compound; symmetry; method; result
potassium sodium gold oxide (KNa2AuO2); Pnnm, orthorhombic; r2SCAN; "3p orbital population per K atom (occupied states) 6.0; band center ε_3p − E_VBM of occupied K states -13.19 eV; 5d orbital population per Au atom (occupied states) 9.4; band center ε_5d − E_VBM of occupied Au states -3.20 eV; 2p orbital population per O atom (occupied states) 5.2; band center ε_2p − E_VBM of occupied O states -1.76 eV"
rubidium ytterbium sulfide (RbYbS2); R-3m, rhombohedral; r2SCAN+rVV10; "ratio of bulk modulus to shear modulus 1.68; compressional wave velocity 4.06 km s⁻¹; sound velocity v_T (shear mode) 2.34 km s⁻¹; average sound speed v_avg 2.60 km s⁻¹; T_Debye 260 K; minimum lattice thermal conductivity 0.55 W/(m·K)"
RbTa(AsO4)2; C2/m; r2SCAN; "shortest As–O distance 1.62 angstrom; shortest Ta–O distance 1.95 angstrom; shortest Rb–O distance 2.98 angstrom"
YCrO3; C2/c; r2SCAN+U; "shortest Cr–O distance 1.94 angstrom; shortest Y–O distance 2.22 angstrom"
Sc-Hf-Zr compound ScHf4Zr3; Pmm2, orthorhombic; r2SCAN; "shear modulus of elasticity 54.0 GPa; E 137 GPa; Poisson's ratio ν 0.27; crystallographic density D_x 9.47 g/cc; bulk modulus −V(∂P/∂V) 98.0 GPa; universal anisotropy index A^U 0.42"
Er3Cu4Sn4; Immm; r2SCAN; "interband ε_2 at 0.5 eV 33; interband ε_2 at 0.75 eV 23; interband ε_2 at 1 eV 18; interband ε_2 at 1.25 eV 16; interband ε_2 at 1.5 eV 23; interband ε_2 at 2 eV 17"
sodium bismuth copper fluoride (NaBiCu2F8); I422, tetragonal; r2SCAN+U; mean atomic volume 12.8 Å3/atom
Cr3PtP4; Pm; r2SCAN; "shortest Cr–P distance 2.32 angstrom; shortest Pt–P distance 2.45 angstrom"